r2SCAN+rVV10 predicts that orthorhombic C18H10FeN6Pd in Pnnm, orthorhombic has an iron 3d occupation number per atom of 6.5, a band center ε_3d − E_VBM of occupied Fe states of -1.02 eV, a palladium 4d occupation number per atom of 8.8, a band center ε_4d − E_VBM of occupied Pd states of -3.64 eV, a carbon 2p occupation number per atom of 2.6 and a band center ε_2p − E_VBM of occupied C states of -5.13 eV.

r2SCAN+rVV10 gives PtPb3Bi in P42/mnm a bismuth 6s occupation number per atom of 1.8, an occupied Bi 6s band centre relative to E_F of -10.95 eV, a bismuth 6p occupation number per atom of 3.0 and an occupied Bi 6p band centre relative to E_F of -3.01 eV.

r2SCAN+rVV10 gives rhombohedral PtSiBi in R-3m, rhombohedral a bismuth 6p occupation number per atom of 3.1 and an occupied Bi 6p band centre relative to E_F of -2.96 eV.

r²SCAN predicts that Ti4MoC4N in R-3m has a titanium 3d occupation number per atom of 2.6, an occupied Ti 3d band centre relative to E_F of -3.82 eV, a molybdenum 4d occupation number per atom of 4.5, an occupied Mo 4d band centre relative to E_F of -4.31 eV, a carbon 2p occupation number per atom of 3.3 and an occupied C 2p band centre relative to E_F of -4.01 eV.